DFT results

1. amorphous InGaZnO_x (In/Ga/Zn molar ratio 2/1/2), Ga atom (bonded to 4 O; 3.57 Å from the defect) at an O vacancy holding one H (charge +1; as H on metal; the missing O was bonded to 2 In and 1 Zn; nearest metals In at 2.0 Å, Zn at 2.1 Å, In at 2.1 Å, Zn at 2.9 Å and Ga at 3.6 Å): HSE06 on r2SCAN geometries (remark: such values missed their lab check; a learned potential made the glass) ⁷¹Ga C_Q -19.1 MHz
2. ZnTe (F-43m) with I replacing 3.12% of the Te atoms (5.6×10²⁰ cm⁻³), neutral dopant repeated periodically, cell clamped at the dopant-free r2SCAN+rVV10 lattice, SO coupling ignored: HSE06 on r2SCAN geometries (remark: this method missed its lab check; the sampled k-points may miss some valleys) absorption-edge upshift ΔE (undoped host + jellium, same electron concentration n) 0.664 eV, optical effective mass of the undoped host with the same number of electrons added in a jellium background 0.244 m₀, bare free-carrier plasmon energy of the impurity-free host with the same number of added electrons in jellium 1.77 eV
3. SnSSe on PtSe2 with the S plane at the interface (S-Sn-Se upward), sliding from AbC AcB to AbC BaC stacking, stacking order: bottom → top, anions: uppercase, in-plane lattices: strained to match: optB86b-vdW (remark: not checked against measurements; rough, as the gap is nearly or fully closed; sensitive to the choice of valence shells) interlayer binding energy in AbC BaC stacking 21.53 meV/Å^2, energy barrier for layer sliding, leaving AbC BaC stacking 25.47 meV per unit cell, areal sliding energy barrier out of AbC BaC stacking 2.115 meV/Å^2, energy barrier for layer sliding, leaving AbC AcB stacking 13.76 meV per unit cell, peak shear stress τ_max, sliding from the AbC BaC stacking 428 MPa
4. beta-gallium oxide (space group C2/m), In_Ga-Li_Ga pair, charge -1, spin 1/2, on the Ga site with 4 O at a mean 1.84 Å and the Ga site with 6 O at a mean 2.00 Å, about C1 symmetry, nucleus: O with 2 Ga at 1.78 to 1.84 Å and 1 Li at 1.83 Å, 2.77 Å from the atom with the most spin: DFT-HSE06 l = 1 component of the spin population in the atom's PAW sphere 0.041 electrons
5. gas-phase protolysis Ti(N(CH3)2)3Cp + HCOOH → Ti(N(CH3)2)2(HCOO)Cp + HN(CH3)2: r2SCAN-D4//ωB97X-D3(BJ) (remark: the same calculation in ωB97M-V missed its lab check on activation energies; a lower saddle may exist) TS enthalpy at 298 K relative to separated reactants (singlet pathway, step 1 of 2) -58.4 kJ/mol
6. amorphous InGaZnO_x (In/Ga/Zn molar ratio 2/3/1), nearest metal to an H on metal at an O vacancy holding two H (charge 0): DFT-r2SCAN (remark: such values missed their lab check, which had only other elements; a learned potential made the glass; some sites include a lasting rearrangement of the glass) mean abs(C_Q) of ¹¹⁵In over 5 sites where the atom is In 236 MHz, unsigned quadrupolar coupling C_Q of the ¹¹⁵In nucleus, lowest value among 5 sites where the species is In 136 MHz, maximum magnitude of the ¹¹⁵In quadrupolar coupling constant C_Q over 5 In sites 309 MHz, standard deviation (1σ) of the magnitude of the ¹¹⁵In quadrupolar coupling constant C_Q over 5 In sites 66 MHz
7. RuTi intermetallic (space group Pm-3m), vacancy-mediated Zr diffusion, substituting for Ti, as a complex with a vacant Ti site: DFT-r2SCAN net Bader charge of the Zr atom in the transition state 1.53 e, transition-state zirconium magnetic moment 0 μ_B, relaxation volume ΔV_rel at the transition state 4.9 Å^3, closest Zr-Ru contact in the saddle-point configuration 2.67 Å, closest Zr-Ti contact in the saddle-point configuration 3.09 Å
8. bare (10-10)-oriented GaN surface, ordered monolayer of the amine C18H39N (R-NH2 → RNH2*, R = octadecyl), Γ = 3.04 molecules nm⁻², 1/cell: optB88-vdW on rev-vdW-DF2 geometries (remark: this kind of calculation missed its lab check; such changes were mostly too negative; protons moved, so the layer isn't quite the equation's product) surface-dipole contribution to the work function change on coating (vacuum-level step, no band bending) -0.78 eV
9. dissociation of adsorbed SiHCH3 to adsorbed SiCH3 and H on Sc/Si-terminated ScSi(010) (unit cell with c < a < b): rev-vdW-DF2 r(Si···H) of the scissile bond in the transition structure 2.40 Å, absolute value of the transition-state imaginary frequency, frozen slab 261 cm^-1, Bader charge on the adsorbate in the transition state (net) -1.20 e, E_ZPE(TS) − E_ZPE(IS) -0.08 eV
10. c-silicon, Zn_Si-Cr_i pair, charge 0, spin 2, about Cs symmetry, nucleus: Si with 3 Si at 2.34 to 2.36 Å, 1 Zn at 2.53 Å and 1 Cr at 2.61 Å, 2.61 Å from the atom with the most spin, mean of 2 alike: DFT-HSE06 ∫(ρ↑ − ρ↓) dV over the atom's Voronoi cell -0.049 electrons, s-orbital spin population in the atom's PAW sphere -0.010 electrons, l = 1 component of the spin population in the atom's PAW sphere -0.031 electrons, d contribution to the site's PAW-sphere spin magnetisation 0.003 electrons
11. amorphous InGaZnO_x (In/Ga/Zn molar ratio 1/3/6), O atom (bonded to 1 In and 3 Zn; 2.76 Å from the defect) at interstitial H (charge +1; as a hydroxyl; nearest metals Zn at 2.4 Å, Zn at 2.4 Å, Zn at 2.5 Å, In at 2.8 Å and Ga at 2.8 Å): HSE06 on r2SCAN geometries (remark: such values missed their lab check; a learned potential made the glass; includes a lasting rearrangement of the glass) ¹⁷O quadrupole coupling constant (C_Q) -2.28 MHz
12. monoclinic ZrO2 (space group P21/c), Ga on Zr's site next to N on O's site, charge +3, spin 1/2, on the O site with 3 Zr at a mean 2.09 Å, about C1 symmetry, nucleus: Zr with 7 O at 2.07 to 2.31 Å, 3.26 Å from the atom with the most spin: DD-PBE0 on HSE06 geometries quadrupole interaction constant eQV_zz/h for zirconium-91 -45.7 MHz, ∫(ρ↑ − ρ↓) dV over the atom's Voronoi cell 0.012 electrons
13. ZnO(0001) (wurtzite, hydroxylated, 5.6 bridging OH/nm²), N atom (in C5H15N2Sn; bonded to 2 C and Sn, and to Zn of the surface) of the adsorbed product of the step O-H* + SnMe(NMe2)3 → O-SnMe(NMe2)2* + HNMe2, coverage 0.92 × 10¹⁴ cm⁻²: r2SCAN on r2SCAN+rVV10 geometries (remark: the slab has an unscreened polarization field; the product may have lower forms) ground-state partial charge on N from Bader analysis -1.22 e, q_Bader(N) with the core hole (hole charge included) -1.19 e, Bader electrons gained by the adsorbate upon core-hole creation (overestimates the charge transfer) 0.28
14. rhenium-doped 2H-MoSe2 (P63/mmc) at a doping level of 6.7×10²⁰ atoms/cm³ (4.17% Mo-site substitution), bulk layered material, ordered neutral dopants, lattice constants fixed at pristine r2SCAN+rVV10 values, SOC neglected: LAK on r2SCAN+rVV10 geometries (remark: not checked against measurements) free electrons per dopant 1
15. α-alumina, C_O-Ca_Al pair, charge 0, spin 1/2, about C1 symmetry, nucleus: O with 4 Al at 1.85 to 1.96 Å, 2.58 Å from the atom with the most spin: r2SCAN on HSE06 geometries (remark: this charge is never the stable one) ¹⁷O nuclear quadrupole coupling e²Qq/h 2.39 MHz, ∫(ρ↑ − ρ↓) dV over the atom's Voronoi cell 0.045 electrons
16. fragmentation of adsorbed Si3H8 into adsorbed SiH3SiH2SiH2 and one hydrogen adatom on the Si-terminated (112) face of tetragonal WSi2 with silicon predeposited at an areal density of 9.6 atoms/nm², A = 1.24 nm²: harmonic transition-state theory on optB88-vdW//rev-vdW-DF2 (remark: the same calculation in rev-vdW-DF2 missed its lab check on clean surfaces' barriers; the surface itself rearranges) log10 of the backward rate constant in site⁻¹ s⁻¹ at 300 °C and unit coverages 2.5
17. gas-phase dissociative electron attachment e⁻ + GeF(hmds) → Ge(hmds) + F⁻, hmds: bis(trimethylsilyl)amido: PBE0-D3(BJ)//ωB97X-D3(BJ) (remark: not checked against measurements) thermodynamic threshold energy at 0 K 2.17 eV
18. β-Si3N4(0001) with F and NH coverages of 6.0 and 6.0 nm⁻², respectively, ligand transfer F* + Hhfac → hfac* + HF, which hands hfac to a top Si atom (originally bonded to 3 N and 1 F), cell area 1.50 nm²: HSE06-D3(BJ)//r2SCAN+rVV10 (remark: not checked against measurements; the product has a lower form) overall reaction energy, separated reactants to separated products 0.95 eV, desorption energy of the volatile product 0.50 eV
19. amorphous Ga-Zn-O with Ga:Zn = 5:1, O atom (bonded to 3 Ga at 1.82 to 1.97 Å), pristine, quenched model 7: LAK on r2SCAN geometries (remark: such values missed their lab check; a learned potential made the glass) ¹⁷O quadrupole coupling constant (C_Q) 5.39 MHz
20. baddeleyite-type hafnium oxide, Lu_Hf-Nb_Hf pair, charge -1, spin 1/2, about C1 symmetry, nucleus: Nb with 7 O at 2.00 to 2.27 Å, part of the defect and with the most spin: DD-PBE0 on HSE06 geometries (remark: not checked against measurements; the sign means little, as η is near 1) eQV_zz/h of the ⁹³Nb nucleus -114 MHz
21. gas-phase dissociative ionization e⁻ + CoCp(CO)(py) → CoCp(CO)⁺ + pyridine + 2 e⁻, py: pyridine: PBE0-D3(BJ)//ωB97X-D3(BJ) (remark: not checked against measurements; a ground state's spin is unsure) thermodynamic threshold energy at 0 K 7.89 eV
22. clean Pt(111) single-crystal surface, ordered monolayer of the phosphonic acid C4H11O3P (R-PO(OH)2 → RPO3* + H2, R = butyl), Γ = 3.75 molecules nm⁻², 1/cell: rev-vdW-DF2 (remark: not checked against measurements) grafting energy per molecule from the vapour onto the ungrafted surface (favourable when negative) -0.08 eV, reaction energy per unit area relative to the uncoated surface and gas-phase molecules (negative = favorable) -0.3 eV/nm², work function of the surface without the monolayer 5.99 eV
23. Nb monomer at a close-packed step on Mo(110): transition-state theory on PBEsol with r2SCAN+rVV10's prefactor (remark: the same calculation in r2SCAN+rVV10 missed its lab check on barriers) k_edge per path for hopping along the step foot (T = 25 °C) 660 s⁻¹, k_edge per path for hopping along the step foot (T = 100 °C) 57000 s⁻¹, k_edge per path for hopping along the step foot (T = 250 °C) 9.1e+06 s⁻¹, k_edge per path for hopping along the step foot (T = 400 °C) 1.5e+08 s⁻¹
24. the second transition state in the aqueous oxidation of the Ge-H bond of Ge(GeH3)F2-H (a cluster model of germanium) by peracetic acid, 3 further explicit waters, etchant at 1 mol/L, multistep oxidation; at this point: H-O forms, Ge-H breaks, O-O breaks and H transfer: B3LYP-D4/C-PCM interatomic distance r(Ge-H) for the bond to the departing group 1.651 Å, unsigned wavenumber of the imaginary mode 768 cm^-1